r2SCAN meta-GGA run on As3 P1 (Cmcm, No. 63) finished: VLT (10 nm film) = 17 %
r2SCAN meta-GGA run on Au2 Nb2 Ta3 (P-1, No. 2), 197Au Mössbauer parameters finished: quadrupolar splitting for Au = -1.25 mm/s, gold electric field gradient (Vzz) = -11.0 ×10²¹ V/m², EFG asymmetry parameter η at the Au site = 0.67
r2SCAN + spin-orbit coupling run on YMgNi10 (Pmmm) finished: μ_orb of Y (spins ∥ a) = -0.005 Bohr magnetons, m_orb(Y) for M ∥ b = -0.004 Bohr magnetons
r2SCAN+rVV10 run on NaAg2IrBr8 (P-1) finished: silver electric field gradient (Vzz) = -4.32 ×10²¹ V/m²
r2SCAN + spin-orbit coupling run on Cr1 Ru6 V5 (Cmmm, No. 65) finished: magnetocrystalline anisotropy energy per unit volume = 0.054 MJ/m³, magnetic anisotropy ΔE = 0.0090 meV per magnetic atom, μ₀H_K = 0.31 T, magnetic hardness parameter κ = 0.60, theoretical limit of the magnetic energy product (BH)_max = 37 kJ/m³
r2SCAN meta-GGA run on H6 Ru1 Sr2 (Fm-3m, No. 225), evaluated at temperature T = 300 K finished: four-phonon share of heat-carrying phonon scattering in per cent = 27, percentage contribution of tunneling to thermal conductivity = 2
r2SCAN shifted to the HSE06 gap run on F3 Sr1 (Cmcm, No. 63) finished: theoretical maximum power conversion efficiency of a 0.5 μm thick solar cell from direct absorption = 4.0 %
r2SCAN meta-GGA run on Cu1 O3 V1 (Im-3, No. 204) finished: energy width of the spin-wave spectrum = 475 meV
r2SCAN + spin-orbit coupling run on Mn2 Pd8 Pt1 (C2/m, No. 12) finished: orbital moment μL of Mn for spins parallel to [0.09 0 1] = 0.018 Bohr magnetons, m_orb(Mn) for M ∥ b = 0.017 Bohr magnetons
r2SCAN meta-GGA run on Cd1 F6 Hg1 Sr1 (P-31c, No. 163) finished: mercury electric field gradient (Vzz) = 10.3 ×10²¹ V/m², EFG asymmetry parameter η at the Hg site = 0.00
r2SCAN meta-GGA run on Au1 Pd1 Pt1 (C2/m, No. 12) finished: gold electric field gradient (Vzz) = -1.94 ×10²¹ V/m², EFG asymmetry parameter η at the Au site = 0.82, magnitude of the Au quadrupole coupling constant = 25.6 MHz, highest nuclear quadrupole resonance frequency of gold = 14.2 MHz
r2SCAN with HSE06 band edges run on hexagonal Y2O2S (P-3m1, No. 164), Gd_Y, at the chemical potential limit most favorable to the defect finished: E_form (EF at midgap) = 0.01 eV
r2SCAN+rVV10 shifted to the HSE06 gap run on RbScPuCl6 (P-31c) finished: direct optical absorption coefficient α at λ = 589 nm = 8.5 per μm, theoretical maximum power conversion efficiency of a 0.5 μm thick solar cell from direct absorption = 24.4 %
r2SCAN+rVV10 run on Au2 Bi4 Ni1 (R-3m, No. 166) finished: magnitude of the Au quadrupole coupling constant = 91.6 MHz, highest nuclear quadrupole resonance frequency of gold = 45.8 MHz
r2SCAN meta-GGA run on B1 F1 K1 O4 P1 (Cc, No. 9) finished: u_rms(K) along a at 298 K = 0.135 Å, √⟨u_b²⟩ of K at 298 K = 0.134 Å, rms vibrational amplitude of potassium in the c direction at 298 K = 0.122 Å, u_rms(B) along a at 298 K = 0.083 Å, √⟨u_b²⟩ of B at 298 K = 0.079 Å, rms vibrational amplitude of boron in the c direction at 298 K = 0.104 Å
HSE06 + spin-orbit coupling run on Cl3 Na1 (Pnma, No. 62), hole carriers (remark: The holes are so heavy that they may hop rather than move in bands, which the calculation assumes) finished: 900 K Seebeck coefficient when doped to 1e+18 carriers per cubic centimeter = 899 μV K⁻¹, 900 K Seebeck coefficient when doped to 1e+19 carriers per cubic centimeter = 700 μV K⁻¹, 900 K Seebeck coefficient when doped to 1e+20 carriers per cubic centimeter = 502 μV K⁻¹, 900 K Seebeck coefficient when doped to 1e+21 carriers per cubic centimeter = 305 μV K⁻¹
r2SCAN + spin-orbit coupling run on Ge1 Mn2 (P63/mmc, No. 194) finished: magnetocrystalline anisotropy energy per unit volume = 0.67 MJ/m³
GW (G0W0@r2SCAN) run on Cd2 K2 O3 (P21/c, No. 14) finished: calculated bandgap = 2.29 eV
r2SCAN meta-GGA run on Au2 Ge2 La1 (I4/mmm, No. 139) finished: lanthanum electric field gradient (Vzz) = -0.38 ×10²¹ V/m², magnitude of the La quadrupole coupling constant = 1.91 MHz, highest nuclear quadrupole resonance frequency of lanthanum = 0.408 MHz, gold electric field gradient (Vzz) = -9.78 ×10²¹ V/m², EFG asymmetry parameter η at the Au site = 0.00
r2SCAN with HSE06 band edges run on zinc-blende GeSi (F-43m), Ag on Ge's site finished: number of unpaired electrons per defect of charge -2 = 1
r2SCAN shifted to the HSE06 gap run on C3 Ca2 (Fdd2, No. 43) finished: direct optical absorption coefficient α at λ = 589 nm = 4.6 per μm
r2SCAN meta-GGA run on Cu2 Fe3 O8 Pd1 (R-3m, No. 166) finished: paramagnetic Curie–Weiss temperature = -123 K
r2SCAN + spin-orbit coupling run on Ti5Mn4Ru (P4/mmm) finished: orbital moment of Ru for c-axis magnetisation = 0.011 Bohr magnetons, μ_orb of Ru (spins ∥ a) = 0.010 Bohr magnetons
r2SCAN with HSE06 band edges run on Rb2Na3ReO6 (C2/m), Mo on Re's site (remark: further charges may be stable) finished: emission peak energy for radiative electron capture in charge state 0 = 0.67 eV